Calculated properties

compound; system; functional; remark; anharmonic frequency (Morse estimate) [cm⁻¹]
Q³ α-cristobalite SiO2(101) surface (4.9 SiOH nm⁻²); "band of the O-H stretch of weakly hydrogen-bonded OH bonded to Si (the lower in wavenumber of 2 such; 3 modes per cell) at the reacting site before the step O-SiMe3* + AlCl3 → O-AlCl2* + SiMe3Cl (earlier: SiMe3(NMe2) binds at O-H and loses NMe2 as HNMe2), cell area 1.6 nm²"; r2SCAN+rVV10; "such values missed their lab check in r2SCAN+rVV10; rough for a hydrogen-bonded group"; 3494